First-principles data

BaFe$_2$S$_3$ (Cmcm)
functional: PBEsol
formation energy: -1.1 eV/atom

(100) WGeSi surface (I4mm), slab thickness = 6.5 Å
functional: optB88-vdW
density of states within about 0.2 eV of the Fermi level: 0.740 states/eV per atom

Ba$_2$SrTi$_3$O$_9$ (P4mm), neutral vacancy on the titanium sublattice (site 1 of 3), 30-atom supercell, referenced to the pure elements
functional: PW91
remark: doubtful: it includes the strain energy of another functional's geometry
formation energy: 14.4 eV

Sn$_2$GeW$_3$O$_{15}$ (Cm)
functional: SevenNet-l3i5 (machine-learned potential)
volume: 13 Å³/atom

IrRh$_2$Co$_9$ (P$\bar{6}$2m)
functional: revPBE
formation energy: 0.0 eV/atom

Mg3Zn5O8 (Imm2), neutral O vacancy (site 4 of 4), 32-atom cell
functional: PBE
computed widest gap near the Fermi level: 1.687 eV
computed gap between filled and empty levels: 1.687 eV

Td-tungsten ditelluride, atomically thin sheet, 1 ML
functional: PBE
remark: doubtful: it includes the strain energy of another functional's geometry
formation energy: -0.1 eV/atom

SnAsSe$_3$ (R$\bar{3}$), atomically thin sheet, 1 ML
functional: HSE06@PBE
computed band gap: 1.0 eV

NbWSe$_2$Te$_2$ (P$\bar{6}$m2)
functional: r2SCAN+D3(BJ)
lattice constant a: 3.450 Å
lattice constant c: 13.75 Å

MoReS$_4$ (C2/m)
functional: PBE+D3(BJ)
density of states within about 0.4 eV of the Fermi level: 0.412 states/eV per atom

Mg$_2$CdZn$_2$CuO$_6$ (Cm)
functional: PBE
computed band gap: 0.0 eV

ordered Na$_{0.5}$Li$_{0.5}$CuO (Immm)
functional: PBEsol
density: 3.936 g/cm³
mean distance to the nearest neighbour: 1.916 Å
lattice constant a: 4.476 Å
lattice constant b: 8.233 Å
lattice constant c: 8.656 Å
mean distance from Li to its 4 nearest neighbours: 2.142 Å

FeCoB2 (Pmc21), (010) surface, 11.8 Å film
functional: PBE
surface energy: 3.0 J/m2

ScAl2InO6 (R3), neutral Al vacancy (site 1 of 2), 40-atom cell
functional: r²SCAN
net spin moment of the cell: 3 μB
largest spin moment on one atom: 0.509 μB

chalcopyrite-type zinc tin antimonide, sulfur incorporated on the antimony sublattice, site fraction 1/16
functional: r²SCAN
remark: doubtful: the k-mesh, or the interpolation on it, may be too coarse
lattice constant a: 6.355 Å
lattice constant c: 12.40 Å

chalcopyrite copper indium diselenide, cadmium incorporated on the indium sublattice, site fraction 1/8
functional: PBE
lattice constant a: 5.849 Å
lattice constant c: 11.86 Å
mean distance from the doped site to its 4 nearest neighbours: 2.670 Å
change in volume per atom: -0.332 %